Simulation summary

Task: estimate the r²SCAN result for an O atom (bonded to 1 In, 1 Ga and 1 Zn; 2.76 Å from the defect) at interstitial H (charge +1; as a hydroxyl; nearest metals Zn at 2.4 Å, Ga at 2.4 Å, Zn at 2.6 Å, In at 2.7 Å and Ga at 3.3 Å) in amorphous indium gallium zinc oxide with an atomic ratio of In:Ga:Zn = 1:1:4 (remark: such values missed their lab check; a learned potential made the glass; includes a lasting rearrangement of the glass).
Answer: quadrupole coupling C_Q of ¹⁷O 5.50 MHz and field-gradient asymmetry η 0.31

Task: estimate the r2SCAN+rVV10 result for one Hf atom on free-standing monolayer 1H-MoS2 with Re in place of one Mo (where it lands).
Answer: Bader charge of Hf 1.69 e, Hirshfeld moment of Hf 0.25 μB, net spin moment 1 μB, shortest Hf-S distance 2.29 Å and shortest Hf-Re distance 2.63 Å

Task: estimate the LDA result for ZnO (wurtzite), Li content 16.7% and In content 16.7% of cation sites (stress-free, one quasi-random Zn32Li8In8O48 cell, lowest unconstrained path found for polarization reversal in 48 formula units) (remark: not checked against measurements).
Answer: switching barrier 36.8 meV per formula unit

Q: What does r²SCAN give for migration of the S interstitial in Ni3Si (trinickel silicide) (Pm-3m) (at the highest saddle for diffusion in three dimensions, S next to 6 Ni, host Ni displaced off the lattice sites)?
A: The Bader charge of S is -0.63 e and the Bader volume of S is 12.1 Å³.

Task: estimate the PBEsol on HSE06 geometries result for Hf on In's site next to interstitial F in bixbyite In2O3 (Ia-3) (charge +1, spin 1/2, on the In site with 6 O at a mean 2.19 Å, about C1 symmetry, nucleus: In with 6 O at 2.11 to 2.24 Å, 4.61 Å from the atom with the most spin) (remark: a lower, rearranged state exists; the isotropic part lacks core polarization).
Answer: isotropic ¹¹⁵In hyperfine coupling a -43.8 MHz and axial ¹¹⁵In hyperfine coupling b (A∥ = a + 2b) 2.45 MHz

Task: estimate the rev-vdW-DF2 result for subsurface interstitial B under the Si/Ti-terminated C54-TiSi2(131) surface (axes a < b < c, 1.4 B atoms/nm², most stable site up to 2.15 Å deep).
Answer: largest displacement of a host atom 0.92 Å and strain energy of the host lattice 0.79 eV

Task: estimate the r2SCAN+rVV10 on rescaled r2SCAN geometries result for migration of the Ar interstitial in RuSi (ruthenium monosilicide) (Pm-3m) (at rest Ar takes a site of Si and pushes that atom out) (remark: not checked against measurements; the small cell strains the interstitial, raising its energy; the small cell strains the saddle, raising its energy).
Answer: migration barrier for diffusion in three dimensions (without zero-point energy) 1.59 eV and migration barrier for diffusion in three dimensions (with zero-point energy from r2SCAN) 1.57 eV

Q: What does rev-vdW-DF2 give for an ordered monolayer of the phosphonic acid C10H6F17O3P (R-PO(OH)2 → RPO3H* + ½ H2, R = 1H,1H,2H,2H-perfluorodecyl) on clean Pt(111) single-crystal surface (3 molecules per nm², 1 per cell) (remark: not checked against measurements)?
A: The reaction energy per molecule (from the uncoated surface and the gas, negative if favourable) is -1.45 eV, the reaction energy per area (from the uncoated surface and the gas, negative if favourable) is -4.3 eV/nm² and the work function of the uncoated surface is 5.98 eV.

Task: estimate the r2SCAN on HSE06 geometries result for a N-on-B antisite in c-boron nitride (charge -1, spin 1/2, about Cs symmetry, nucleus: N with 2 N at 1.43 Å, part of the defect, 1.9 Å from the atom with the most spin).
Answer: quadrupole coupling eQVzz/h of ¹⁴N -8.65 MHz and net spin on the atom (in its Voronoi cell) 0.406 electrons

Q: What does RPBE on rescaled r2SCAN geometries give for a freestanding (111) thin film (t = 1.17 nm) of HfN (hafnium nitride) (Fm-3m) (9 atomic layers, both faces Hf-terminated, 300 K, current along [1-21]) (remark: not checked against measurements; functionals differ widely on its moments)?
A: The ballistic conductance per width (Fermi level shifted by -0.2 eV) is 11.4 G₀/nm, the ballistic conductance per width (Fermi level shifted by -0.1 eV) is 10.5 G₀/nm, the ballistic conductance per width (Fermi level shifted by +0.1 eV) is 9.48 G₀/nm and the ballistic conductance per width (Fermi level shifted by +0.2 eV) is 10.5 G₀/nm.

Q: What does B3LYP-D4/C-PCM give for the second transition state in the aqueous oxidation of the Ge-Ge bond of Ge(OH)2F-GeH3 (a cluster model of germanium) by HO2⁻ (3 further explicit waters, etchant at 1 mol/L, multistep oxidation; at this point: Ge-O forms, Ge-Ge breaks and O-O breaks)?
A: The Ge-Ge distance (bond to the leaving group) is 2.582 Å and the magnitude of the imaginary frequency is 508 cm-1.

Q: What does r2SCAN with HSE06 band edges give for Bi-site Cr in Aurivillius-phase strontium bismuth tantalate (Cmc21) (remark: a further charge may be stable; this method missed its lab check)?
A: The highest stable charge is 3 e and the lowest stable charge is -1 e.

Q: What does LAK on r2SCAN geometries give for an O atom (bonded to 2 In and 2 Zn at 1.96 to 2.24 Å) in amorphous In-Zn oxide (In:Zn = 1:1) (defect-free, quenched sample 7) (remark: such values missed their lab check; a learned potential made the glass)?
A: The quadrupole coupling C_Q of ¹⁷O is -2.65 MHz.

Task: estimate the LAK on r2SCAN geometries result for a Zn atom (bonded to 3 O and 1 H; to 3 O without the defect; 2.17 Å from the defect) at interstitial H (charge -1; as H on metal; nearest metals Zn at 1.7 Å, In at 1.9 Å, Zn at 2.2 Å, Zn at 3.3 Å and Zn at 3.3 Å) in amorphous In-Ga-Zn oxide (In:Ga:Zn = 5:1:6) (remark: such values missed their lab check; a learned potential made the glass; usually not the lowest form at this charge).
Answer: quadrupole coupling C_Q of ⁶⁷Zn 49.3 MHz

Q: What does r2SCAN molecular dynamics give for one impact of a neutral 25 eV Ar atom on clean α-quartz SiO2(0001) closed with siloxane bridges (incident along the normal, aimed at a point 0.1 Å from the highest Si atom, on a line that passes 1.57 Å from O at the top and 1.51 Å from O 0.1 Å below the top, slab at 0 K, depths below the host's highest atom, negative above it) (remark: one trajectory, not a mean)?
A: The distance from the projectile to its nearest atom (at 1.2 fs) is 3.49 Å, the distance from the projectile to its nearest atom (at 7.1 fs) is 2.93 Å, the distance from the projectile to its nearest atom (at 13.1 fs) is 2.41 Å, the distance from the projectile to its nearest atom (at 19.5 fs) is 1.83 Å, the distance from the projectile to its nearest atom (at 24.4 fs) is 1.55 Å and the distance from the projectile to its nearest atom (at 38.5 fs) is 2.14 Å.

Task: estimate the harmonic transition-state theory on optB88-vdW//rev-vdW-DF2 result for the reaction Ni(CH2CHCH2)2* + H* → Ni(CH2CHCH2)* + CH3CHCH2* on Si-terminated NiSi2(111) precovered with 7.8 H per nm² (1.15 nm² cell) (remark: the same calculation in rev-vdW-DF2 missed its lab check on clean surfaces' barriers; the layer rearranges into a higher form than its reference, and a lower one may exist; the barrier may be too low, as DFT didn't follow the whole path; DFT didn't follow the whole path; may be too fast, as any rise to the separated fragments isn't counted).
Answer: log10 of the forward rate constant in s⁻¹ (200 °C, per site at unit coverages) 9.5, log10 of the forward rate constant in s⁻¹ (300 °C, per site at unit coverages) 10.4 and log10 of the forward rate constant in s⁻¹ (400 °C, per site at unit coverages) 11.0

Task: estimate the rev-vdW-DF2//r2SCAN+rVV10 result for the removal of one surface atom as Pd(g) on palladium (111) surface, bare before adsorption, with 7.6 × 10¹⁴ O atoms/cm² adsorbed (0.79 nm² cell) (remark: not checked against measurements; a rebuilt layer, which a real surface needn't reach; an upper bound; its electronic state is in doubt; r2SCAN+rVV10's magnetism here may be an artefact).
Answer: removal energy (at the easiest site found, with any ligands taken from the surface) 4.42 eV

Task: estimate the PBEsol on HSE06 geometries result for a Si dangling bond (backed by three Si, a centre of the Pb family) (charge -1; 0.8 Å into the Si from the interface; nearest its centre are Si at 0.0 Å, Si at 2.3 Å and Si at 2.4 Å) in a stack of Si(001)–SiO2 interface (remark: atoms' shifts narrowly missed their lab check; one small model of the interface).
Answer: initial-state O 1s binding-energy shift caused by the defect (one atom 4.1 Å from the defect's centre) -0.32 eV and initial-state Si 2p binding-energy shift caused by the defect (one atom 4.1 Å from the defect's centre) -0.41 eV

Task: estimate the rev-vdW-DF2 result for a bilayer of GaSe-type Ga2SeTe (Se-Ga-Ga-Te from the bottom) on ZrSe2 in AbC AccA stacking (sites lettered from the bottom, anions in capitals, strained to a common lattice) (remark: not checked against measurements; rough, as the gap is nearly or fully closed).
Answer: valence band maximum relative to the vacuum above -4.957 eV and conduction band minimum relative to the vacuum above -4.891 eV

Q: What does HSE give for interstitial Ta in alpha-Al2O3 (R-3c) (charge -1, spin 1, about C1 symmetry, nucleus: O with 4 Al at 1.82 to 2.14 Å, 3.23 Å from the atom with the most spin) (remark: this charge is never the stable one; the ground state is unsure)?
A: The principal ¹⁷O hyperfine value (smallest in size) is -19.5 MHz, the principal ¹⁷O hyperfine value (middle in size) is -19.7 MHz, the principal ¹⁷O hyperfine value (largest in size) is -26.6 MHz and the core-polarization part of the isotropic ¹⁷O hyperfine coupling is 1.36 MHz.

Q: What does rev-vdW-DF2 give for a single Al adatom on bare CoSi2(111), ending in a Si-Co-Si trilayer (remark: the same calculation in r2SCAN+rVV10 missed its lab check on barriers)?
A: The hopping diffusion barrier in the easiest direction is 0.812 eV.

Q: What does r2SCAN+rVV10 give for a ferroelectric Pca2_1 HfO2(001) film sandwiched between C-terminated TiC(111) electrodes under short-circuit conditions (8 cation planes thick, rock-salt TiC strained to fit the film, single domain, polarization counted from cubic fluorite, at the interface that the polarization points toward) (remark: not checked against measurements; an electrode reconstructed; an interface reacted; the film reconstructed here)?
A: The areal density of contacts from the film's Hf to the electrode's Ti is 21.7 per nm², the shortest length of contacts from the film's Hf to the electrode's Ti is 3.14 Å and the mean length of contacts from the film's Hf to the electrode's Ti is 3.49 Å.

Task: estimate the r2SCAN on r2SCAN+rVV10 geometries result for a Mo atom (in C5MoO5; bonded to 5 C, and to 3 Co of the surface) of the adsorbed product of the step Mo(CO)6 → Mo(CO)5* + CO* on uncovered (0001) face of cobalt (coverage 1.19 per nm²) (remark: the product may have lower forms).
Answer: Bader charge of Mo (ground state) 1.23 e, Bader charge of Mo (with the core hole, counting its charge) 0.85 e and adsorbate's gain of Bader electrons with the core hole (which overstates the charge transfer) 1.02

Task: estimate the r2SCAN+rVV10 with HSE06 band edges result for interstitial Ta in MgZnSe2 (P-4m2) (an ordered alloy) (remark: a lower state may be missing).
Answer: lowest stable charge 0.00 e